[DD-r²SCAN] silicon, Zn_Si–Li_i complex, net spin 1 μB at charge 0 and 0 μB at charge -1 (remark: such values missed their lab check): energy of the effective phonon mode at charge 0, 1D configuration coordinate for the 0/-1 transition = 22 meV, energy released on relaxing charge state -1 from the equilibrium geometry of charge state 0 to its own = 0.12 eV, mean number of phonons emitted (Huang–Rhys factor) on relaxing in charge state -1 from the charge 0 geometry = 4.2, energy of the effective phonon mode at charge -1, 1D configuration coordinate for the 0/-1 transition = 28 meV, FWHM at 0 K of the luminescence from electron capture by a centre of charge 0 = 0.14 eV